At the r2SCAN+rVV10 level, CdSnO2 in P4mm shows a formation energy per atom of -1.17 eV atom⁻¹. According to PBEsol, Pb₂ZrSnO₆ (lead zirconium tin oxide) in P4mm has a formation energy per atom of -2.03 eV atom⁻¹.